{"compound": "gas-phase reaction WH₃F₃ + H₂ → WH₄F₂ + HF", "method": "ωB97X-D3(BJ)", "reaction entropy ΔSr (298 K, 1 bar) [J/(mol K)]": 15.1, "ZPE correction to ΔH_rxn [kJ mol⁻¹]": 16.2}
{"compound": "homogeneous gas reaction in which Pt(CH₃)₂ oxidatively adds GeH₄ to afford PtH(GeH₃)(CH₃)₂", "method": "ωB97X-D3(BJ)", "remark": "a species has a lower, rearranged form; the bond is only partly broken in the product", "reaction entropy ΔSr (298 K, 1 bar) [J/(mol K)]": -128.7, "ZPE correction to ΔH_rxn [kJ mol⁻¹]": 7.3}
{"compound": "the gas-phase oxygen transfer MoCp2 + N2O → MoOCp2 + N2", "method": "ωB97X-D3(BJ)", "reaction entropy ΔSr (298 K, 1 bar) [J/(mol K)]": -10.5}
{"compound": "the gas-phase protolysis Ta(CH3)3Cl2 + HBr → Ta(CH3)2BrCl2 + CH4", "method": "ωB97X-D3(BJ)", "reaction entropy ΔSr (298 K, 1 bar) [J/(mol K)]": -8.4, "ZPE correction to ΔH_rxn [kJ mol⁻¹]": 12.7}